Computed values

Formula  Symmetry  Method  Result
CsRb2ZnCl5  I4/mcm  r²SCAN+rVV10  electron density of states mass 0.46 m_e; effective density of conduction states at 300 K 7.8e+18 per cm³; distance to the next conduction band 1.26 eV; hole mass 3.4 m_e; hole density of states mass 6.9 m_e; effective density of valence states at 300 K 4.5e+20 per cm³
LiTlPbCl4  P21/m  r²SCAN+rVV10  electron density of states mass 1.0 m_e; effective density of conduction states at 300 K 2.6e+19 per cm³; distance to the next conduction band 0.30 eV; hole mass 2.0 m_e; hole density of states mass 5.5 m_e; effective density of valence states at 300 K 3.3e+20 per cm³
AgHf2TeO8  Cmmm  r2SCAN  electron density of states mass 5.5 m_e; effective density of conduction states at 300 K 3.2e+20 per cm³; distance to the next conduction band of its spin 1.58 eV; hole mass 1.3 m_e; hole density of states mass 4.4 m_e; effective density of valence states at 300 K 2.4e+20 per cm³
SrNb2O4  Pbcm  r2SCAN  electron density of states mass 2.6 m_e; effective density of conduction states at 300 K 1e+20 per cm³; distance to the next conduction band 0.27 eV; hole mass 0.69 m_e; hole density of states mass 0.67 m_e; effective density of valence states at 300 K 1.4e+19 per cm³